## indium zinc oxide (amorphous, 1 In per 3 Zn), mean spectrum of 8 random O atoms, defect-free, melt-quenched sample 6, broadened by 1 eV, energy scale aligned to the experimental peak of ZnO
r2SCAN with half a core hole results
remark: such values missed their lab check; a learned potential made the glass
onset of the O K-edge absorption (where the cross-section reaches 0.25 Mb): 531.55 eV
centroid of the O K-edge absorption (over 528 to 548 eV): 538.53 eV
peak energy of the O K-edge absorption (1st of 2 peaks): 534.8 eV
peak energy of the O K-edge absorption (2nd of 2 peaks): 536.9 eV

## amorphous indium gallium zinc oxide with an atomic ratio of In:Ga:Zn = 3:2:1, O atom (of a hydroxyl; neighbours In at 2.20 Å (which has 6 O), In at 2.21 Å (5 O); H at 1.002 Å; 1.0 Å from the defect) at interstitial H (charge +1; as a hydroxyl; nearest metals In at 2.4 Å, In at 2.6 Å, Ga at 3.0 Å, In at 3.1 Å and In at 3.3 Å), 1 eV broadening, energies calibrated against the measured ZnO peak
LAK with a full core hole on r2SCAN geometries results
remark: such values missed their lab check; a learned potential made the glass
onset of the O K-edge absorption (where the cross-section reaches 0.25 Mb): 532.50 eV
centroid of the O K-edge absorption (over 528 to 548 eV): 539.25 eV
peak energy of the O K-edge absorption (1st of 3 peaks): 533.8 eV
peak energy of the O K-edge absorption (2nd of 3 peaks): 537.3 eV
peak energy of the O K-edge absorption (3rd of 3 peaks): 539.6 eV

## InGaZnO4 quenched into the amorphous state at 270 K ps⁻¹, O atom (neighbours Ga at 1.78 Å (which has 4 O), Zn at 1.89 Å (4 O), Zn at 1.96 Å (6 O); 3.32 Å from the defect) at an O vacancy (charge +2; the missing O was bonded to 1 Ga and 2 Zn; nearest metals Ga at 2.0 Å, Ga at 3.0 Å, Zn at 3.0 Å, Zn at 3.0 Å and Ga at 3.1 Å), 1 eV broadening, energies calibrated against the measured ZnO peak
r2SCAN with half a core hole results
remark: such values missed their lab check; a learned potential made the glass; includes a lasting rearrangement of the glass
onset of the O K-edge absorption (where the cross-section reaches 0.25 Mb): 531.99 eV
centroid of the O K-edge absorption (over 528 to 548 eV): 538.97 eV
peak energy of the O K-edge absorption (1st of 3 peaks): 533.9 eV
peak energy of the O K-edge absorption (2nd of 3 peaks): 537.1 eV
peak energy of the O K-edge absorption (3rd of 3 peaks): 541.9 eV

## gallium zinc oxide (amorphous, 5 Ga per 1 Zn), O atom (neighbours Ga at 1.93 Å (which has 4 O), Ga at 1.95 Å (5 O), Ga at 1.95 Å (3 O), Zn at 2.37 Å (6 O); 2.67 Å from the defect) at an O vacancy (charge 0; the missing O was bonded to 3 Ga; nearest metals Ga at 1.5 Å, Ga at 1.6 Å, Ga at 2.8 Å, Ga at 3.1 Å and Ga at 3.7 Å), 1 eV broadening, energies calibrated against the measured ZnO peak
r2SCAN with half a core hole results
remark: such values missed their lab check; a learned potential made the glass
onset of the O K-edge absorption (where the cross-section reaches 0.25 Mb): 532.86 eV
centroid of the O K-edge absorption (over 528 to 548 eV): 538.98 eV
peak energy of the O K-edge absorption (1st of 3 peaks): 534.8 eV
peak energy of the O K-edge absorption (2nd of 3 peaks): 537.8 eV
peak energy of the O K-edge absorption (3rd of 3 peaks): 539.8 eV

## indium zinc oxide (amorphous, 2 In per 1 Zn), O atom (neighbours In at 2.17 Å (which has 5 O), In at 2.18 Å (4 O), In at 2.26 Å (6 O), In at 2.30 Å (6 O); 3.77 Å from the defect) at an O vacancy (charge 0; the missing O was bonded to 2 In and 1 Zn; nearest metals In at 1.5 Å, In at 1.9 Å, Zn at 2.1 Å, Zn at 3.6 Å and In at 3.6 Å), 1 eV broadening, energies calibrated against the measured ZnO peak
LAK with a full core hole on r2SCAN geometries results
remark: such values missed their lab check; a learned potential made the glass; includes a lasting rearrangement of the glass
onset of the O K-edge absorption (where the cross-section reaches 0.25 Mb): 531.44 eV
centroid of the O K-edge absorption (over 528 to 548 eV): 537.95 eV
peak energy of the O K-edge absorption (1st of 2 peaks): 533.3 eV
peak energy of the O K-edge absorption (2nd of 2 peaks): 538.8 eV

## amorphous In-Ga-Zn oxide (In:Ga:Zn = 5:1:3), O atom (neighbours Ga at 1.90 Å (which has 4 O), Zn at 1.91 Å (4 O), In at 2.13 Å (6 O), Ga at 2.25 Å (5 O)), defect-free, quenched sample 6, 1 eV broadening, energy scale calibrated to ZnO's measured peak
LAK with a full core hole on r2SCAN geometries results
remark: such values missed their lab check; a learned potential made the glass
onset of the O K-edge absorption (where the cross-section reaches 0.25 Mb): 532.56 eV
centroid of the O K-edge absorption (over 528 to 548 eV): 538.62 eV
peak energy of the O K-edge absorption (1st of 2 peaks): 534.5 eV
peak energy of the O K-edge absorption (2nd of 2 peaks): 537.4 eV

## amorphous indium gallium zinc oxide with an atomic ratio of In:Ga:Zn = 5:1:6, O atom (neighbours Zn at 1.97 Å (which has 4 O), In at 2.20 Å (3 O), In at 2.23 Å (6 O), In at 2.41 Å (6 O); 2.62 Å from the defect) at an O vacancy (charge 0; the missing O was bonded to 1 In and 2 Zn; nearest metals In at 1.3 Å, Zn at 1.7 Å, Zn at 2.7 Å, Zn at 2.8 Å and Zn at 3.2 Å), 1 eV broadening, energies calibrated against the measured ZnO peak
LAK with a full core hole on r2SCAN geometries results
remark: such values missed their lab check; a learned potential made the glass; includes a lasting rearrangement of the glass
onset of the O K-edge absorption (where the cross-section reaches 0.25 Mb): 531.62 eV
centroid of the O K-edge absorption (over 528 to 548 eV): 537.80 eV
peak energy of the O K-edge absorption (1st of 2 peaks): 533.9 eV
peak energy of the O K-edge absorption (2nd of 2 peaks): 537.2 eV

## indium gallium oxide (amorphous, 1 In per 2 Ga), O atom (neighbours Ga at 1.85 Å (which has 4 O), In at 2.10 Å (5 O), In at 2.16 Å (5 O)), defect-free, melt-quenched sample 5, broadened by 1 eV, energy scale aligned to the experimental peak of ZnO
r2SCAN with half a core hole results
remark: such values missed their lab check; a learned potential made the glass
onset of the O K-edge absorption (where the cross-section reaches 0.25 Mb): 531.96 eV
centroid of the O K-edge absorption (over 528 to 548 eV): 538.66 eV
peak energy of the O K-edge absorption (1st of 4 peaks): 533.8 eV
peak energy of the O K-edge absorption (2nd of 4 peaks): 536.1 eV
peak energy of the O K-edge absorption (3rd of 4 peaks): 539.0 eV
peak energy of the O K-edge absorption (4th of 4 peaks): 545.8 eV

## amorphous In-Ga-Zn oxide (In:Ga:Zn = 1:4:1), O atom (neighbours Ga at 1.88 Å (which has 5 O), Ga at 1.91 Å (6 O), Ga at 2.02 Å (5 O)), defect-free, quenched sample 1, 1 eV broadening, energy scale calibrated to ZnO's measured peak
LAK with a full core hole on r2SCAN geometries results
remark: such values missed their lab check; a learned potential made the glass
onset of the O K-edge absorption (where the cross-section reaches 0.25 Mb): 532.28 eV
centroid of the O K-edge absorption (over 528 to 548 eV): 539.08 eV
peak energy of the O K-edge absorption (1st of 2 peaks): 534.0 eV
peak energy of the O K-edge absorption (2nd of 2 peaks): 542.3 eV

## gallium zinc oxide (amorphous, 1 Ga per 1 Zn), O atom (of those within 4 Å) whose 1s level changes most at an O vacancy (charge 0)
r2SCAN with a full core hole results
remark: such values missed their lab check; a learned potential made the glass; some sites include a lasting rearrangement of the glass
onset of the O K-edge absorption (where the cross-section reaches 0.25 Mb, with 1 eV broadening, calibrated to ZnO's measured peak, mean over 32 sites): 532.26 eV
onset of the O K-edge absorption (where the cross-section reaches 0.25 Mb, with 1 eV broadening, calibrated to ZnO's measured peak, lowest of 32 sites): 531.30 eV
onset of the O K-edge absorption (where the cross-section reaches 0.25 Mb, with 1 eV broadening, calibrated to ZnO's measured peak, highest of 32 sites): 532.96 eV
scatter (1σ) of the onset of the O K-edge absorption (over 32 sites): 0.39 eV
onset of the O K-edge absorption (where the cross-section reaches 0.25 Mb, with 1 eV broadening, calibrated to ZnO's measured peak, mean over the 10 sites where it's bonded to 2 Ga and 1 Zn): 532.28 eV
onset of the O K-edge absorption (where the cross-section reaches 0.25 Mb, with 1 eV broadening, calibrated to ZnO's measured peak, mean over the 6 sites where it's bonded to 2 Ga and 2 Zn): 532.50 eV

## amorphous indium gallium zinc oxide with an atomic ratio of In:Ga:Zn = 10:1:1, O atom (neighbours In at 1.97 Å (which has 5 O), In at 2.10 Å (6 O), In at 2.20 Å (5 O)), defect-free, melt-quenched sample 5, broadened by 1 eV, energy scale aligned to the experimental peak of ZnO
LAK with a full core hole on r2SCAN geometries results
remark: such values missed their lab check; a learned potential made the glass
onset of the O K-edge absorption (where the cross-section reaches 0.25 Mb): 530.68 eV
centroid of the O K-edge absorption (over 528 to 548 eV): 538.70 eV
peak energy of the O K-edge absorption (1st of 4 peaks): 532.2 eV
peak energy of the O K-edge absorption (2nd of 4 peaks): 534.3 eV
peak energy of the O K-edge absorption (3rd of 4 peaks): 538.8 eV
peak energy of the O K-edge absorption (4th of 4 peaks): 544.9 eV

## gallium zinc oxide (amorphous, 1 Ga per 2 Zn), O atom (neighbours Ga at 1.84 Å (which has 4 O), Ga at 1.88 Å (4 O), Zn at 1.95 Å (4 O)), defect-free, melt-quenched sample 4, broadened by 1 eV, energy scale aligned to the experimental peak of ZnO
r2SCAN with a full core hole results
remark: such values missed their lab check; a learned potential made the glass
onset of the O K-edge absorption (where the cross-section reaches 0.25 Mb): 532.77 eV
centroid of the O K-edge absorption (over 528 to 548 eV): 538.50 eV
peak energy of the O K-edge absorption (the only peak): 535.1 eV

## amorphous indium gallium zinc oxide with an atomic ratio of In:Ga:Zn = 2:3:1, O atom (of a hydroxyl; neighbours Ga at 2.02 Å (which has 5 O), Ga at 2.06 Å (5 O), Zn at 2.06 Å (5 O); H at 0.985 Å; 0.98 Å from the defect) at interstitial H (charge +1; as a hydroxyl; nearest metals Ga at 2.6 Å, Zn at 2.6 Å, Ga at 2.6 Å, Ga at 2.9 Å and Ga at 3.3 Å), 1 eV broadening, energies calibrated against the measured ZnO peak
LAK with a full core hole on r2SCAN geometries results
remark: such values missed their lab check; a learned potential made the glass
onset of the O K-edge absorption (where the cross-section reaches 0.25 Mb): 534.11 eV
centroid of the O K-edge absorption (over 528 to 548 eV): 539.90 eV
peak energy of the O K-edge absorption (1st of 3 peaks): 536.2 eV
peak energy of the O K-edge absorption (2nd of 3 peaks): 537.9 eV
peak energy of the O K-edge absorption (3rd of 3 peaks): 543.0 eV

## gallium zinc oxide (amorphous, 1 Ga per 5 Zn), O atom (neighbours Ga at 1.79 Å (which has 4 O), Ga at 1.83 Å (4 O), Zn at 2.12 Å (5 O)), defect-free, melt-quenched sample 5, broadened by 1 eV, energy scale aligned to the experimental peak of ZnO
LAK with a full core hole on r2SCAN geometries results
remark: such values missed their lab check; a learned potential made the glass
onset of the O K-edge absorption (where the cross-section reaches 0.25 Mb): 532.15 eV
centroid of the O K-edge absorption (over 528 to 548 eV): 538.87 eV
peak energy of the O K-edge absorption (1st of 3 peaks): 534.3 eV
peak energy of the O K-edge absorption (2nd of 3 peaks): 537.8 eV
peak energy of the O K-edge absorption (3rd of 3 peaks): 546.1 eV

## indium gallium oxide (amorphous, 1 In per 5 Ga), O atom (neighbours Ga at 1.88 Å (which has 5 O), Ga at 1.88 Å (5 O), Ga at 1.97 Å (5 O)), defect-free, melt-quenched sample 4, broadened by 1 eV, energy scale aligned to the experimental peak of ZnO
r2SCAN with a full core hole results
remark: such values missed their lab check; a learned potential made the glass
onset of the O K-edge absorption (where the cross-section reaches 0.25 Mb): 532.58 eV
centroid of the O K-edge absorption (over 528 to 548 eV): 539.01 eV
peak energy of the O K-edge absorption (1st of 2 peaks): 535.0 eV
peak energy of the O K-edge absorption (2nd of 2 peaks): 539.9 eV

## amorphous In-Zn oxide (In:Zn = 1:2), O atom (neighbours Zn at 1.99 Å (which has 4 O), Zn at 2.07 Å (4 O), In at 2.10 Å (5 O), In at 2.11 Å (5 O)), defect-free, quenched sample 6, 1 eV broadening, energy scale calibrated to ZnO's measured peak
LAK with a full core hole on r2SCAN geometries results
remark: such values missed their lab check; a learned potential made the glass
onset of the O K-edge absorption (where the cross-section reaches 0.25 Mb): 531.78 eV
centroid of the O K-edge absorption (over 528 to 548 eV): 538.44 eV
peak energy of the O K-edge absorption (1st of 3 peaks): 533.7 eV
peak energy of the O K-edge absorption (2nd of 3 peaks): 535.5 eV
peak energy of the O K-edge absorption (3rd of 3 peaks): 538.2 eV